crystal	space group	case	method	remark	result
hexagonal TaN	P6̄2m, hexagonal	C at a vacancy trap on the N sublattice, C coordinated by 5 Ta, vacancy formation energy included, referenced to diamond and elemental N	PBEsol on rescaled r²SCAN geometries	not checked against measurements	dissolution energy neglecting zero-point vibrations 1.41 eV
MoP	P-6m2	F trapped at a vacancy of P, F next to 6 Mo and 1 P, including the vacancy's formation, F taken from HF with release of H2, removed P referred to the pure element	r²SCAN+rVV10 on rescaled r²SCAN geometries	not checked against measurements	dissolution energy neglecting zero-point vibrations 3.82 eV; energy of solution corrected for zero-point vibrations using r2SCAN frequencies 3.75 eV
sp²-bonded a-BN with one extra Ni atom	-	charge state +1, EF at midgap, averaged over the lowest-energy site of each cell	DD-PBE0 on r²SCAN geometries	not checked against measurements; the glass is a bond-switching model; the glass settled further in some cells	dissolution energy with respect to a free Ni atom -2.96 eV
cubic RuAl	Pm3̄m, cubic	Rh on the Ru site, chemical potentials bounded by the elemental phases or spontaneous vacancy formation, competing compounds not considered	optB86b-vdW on r²SCAN geometries	not checked against measurements	heat of solution of bulk rhodium at the Ru-rich limit -1.02 eV; heat of solution of bulk rhodium at the Al-rich limit -2.28 eV
W dissolved interstitially in a-Si:H with 10% H	-	total cell charge 0, mean over cells of the lowest-energy site	r²SCAN+rVV10 on r²SCAN geometries	not checked against measurements; a learned potential made the glass	E_sol vs. bulk W 0.19 eV; dissolution energy with respect to a free W atom -8.16 eV
interstitial Ni in amorphous Si₂N₂O	-	charge state -1, EF at midgap, averaged over the lowest-energy site of each cell	DD-PBE0 on r²SCAN geometries	not checked against measurements; a learned potential made the glass; the guest binds to a flaw of the glass in some cells; this method may prefer other sites	dissolution energy with respect to a free Ni atom -1.40 eV
NbSi2	P6222	Bi on Nb's site	r2SCAN	not checked against measurements	heat of solution of bismuth (references: bulk Bi and bulk Nb) 6.85 eV
TiSi2	Cmcm	Ca on Ti's site, rich limits set by the pure elements or spontaneous vacancies, ignoring other compounds	RPBE on r²SCAN geometries	not checked against measurements	heat of solution of bulk calcium at the Ti-rich limit 2.22 eV; heat of solution of bulk calcium at the Si-rich limit 0.85 eV
cubic Mo₃Si	Pm3̄n, cubic	Ta interstitial	RPBE on r²SCAN geometries	not checked against measurements; it pushes an atom of Mo off its site	E_sol(Ta) vs. bulk Ta 6.65 eV
WSi2	I4/mmm	Rh on W's site	r2SCAN	not checked against measurements; may not be converged with the cell's size	heat of solution of rhodium (references: bulk Rh and bulk W) 0.89 eV
WC	P-6m2	Sn on W's site	optB86b-vdW on r²SCAN geometries	not checked against measurements	heat of solution of tin (references: bulk Sn and bulk W) 5.91 eV
W2C	P-31m	Nb on W's site, rich limits set by the pure elements or spontaneous vacancies, ignoring other compounds	PBEsol on r²SCAN geometries	not checked against measurements	heat of solution of bulk niobium at the W-rich limit -1.01 eV; heat of solution of bulk niobium at the C-rich limit -1.12 eV
hexagonal Ti₂AlN	P6₃/mmc, hexagonal	Re on the Al site	RPBE on r²SCAN geometries	not checked against measurements	heat of solution of rhenium (references: bulk Re and bulk Al) 1.14 eV
an extra Ru atom in amorphous La2Hf2O7	-	charge +3, Fermi level at mid-gap, mean over cells' lowest sites	r²SCAN+rVV10 on r²SCAN geometries	not checked against measurements; a learned potential made the glass; the glass settled further in some cells	E_sol vs. bulk Ru 3.14 eV; dissolution energy with respect to a free Ru atom -3.53 eV
interstitial Cr in amorphous InGaZnO₄	-	charge state +3, EF at midgap, averaged over the lowest-energy site of each cell	r²SCAN+rVV10 on r²SCAN geometries	not checked against measurements; a learned potential made the glass	E_sol vs. bulk Cr -4.39 eV; dissolution energy with respect to a free Cr atom -8.14 eV
In₂O₃ in non-crystalline form	-	one He atom, at the minimum-energy site of one simulation cell, centre 2.41 Å from the closest atom of the guest-free glass, closest contact He···O = 2.50 Å	r²SCAN+rVV10	not checked against measurements; a learned potential made the glass	insertion energy (from the gas phase, negative when bound) 0.19 eV; solution-energy zero-point correction ΔE_ZPE 0.04 eV
tetragonal CuAl₂	I4/mcm, tetragonal	Cd on the Cu site	r2SCAN	not checked against measurements	heat of solution of cadmium (references: bulk Cd and bulk Cu) 1.86 eV
interstitial Ti atom in Si-rich hydrogenated amorphous silicon nitride (a-SiN:H) containing 13 at.% H	-	total cell charge 0, mean over cells of the lowest-energy site	PBEsol on r²SCAN geometries	not checked against measurements; the glass is a bond-switching model	E_sol vs. bulk Ti 0.39 eV; dissolution energy with respect to a free Ti atom -5.43 eV
cubic ScAl	Pm3̄m, cubic	Cr on the Sc site, chemical potentials bounded by the elemental phases or spontaneous vacancy formation, competing compounds not considered	r2SCAN	not checked against measurements	heat of solution of bulk chromium at the Sc-rich limit 1.10 eV; heat of solution of bulk chromium at the Al-rich limit 0.12 eV
TaB2	P6/mmm	interstitial W	PBEsol on r²SCAN geometries	not checked against measurements; it pushes an atom of B off its site	E_sol(W) vs. bulk W 10.43 eV
an extra Ni atom in fluorosilicate glass (SiOF) with 7% F	-	charge +2, Fermi level at mid-gap, mean over cells' lowest sites	r2SCAN	not checked against measurements; the glass is a bond-switching model	E_sol vs. bulk Ni 4.35 eV; dissolution energy with respect to a free Ni atom -0.24 eV
cubic TiN	Fm3̄m, cubic	Sc on the Ti site, chemical potentials bounded by the elemental phases or spontaneous vacancy formation, competing compounds not considered	PBEsol on r²SCAN geometries	not checked against measurements	heat of solution of bulk scandium at the Ti-rich limit -1.31 eV; heat of solution of bulk scandium at the N-rich limit -3.85 eV
Y₂Si₂O₇ in non-crystalline form	-	one Ar atom, at the minimum-energy site of one simulation cell, centre 2.48 Å from the closest atom of the guest-free glass, closest contact Ar···O = 2.78 Å	PBE0-D3(BJ) on r²SCAN+rVV10 geometries	not checked against measurements; a learned potential made the glass	insertion energy (from the gas phase, negative when bound) 0.52 eV
an extra Ni atom in amorphous Hf2Si2O5N2	-	charge -1, Fermi level at mid-gap, mean over cells' lowest sites	r²SCAN+rVV10 on r²SCAN geometries	not checked against measurements; a learned potential made the glass	E_sol vs. bulk Ni 2.33 eV; dissolution energy with respect to a free Ni atom -2.52 eV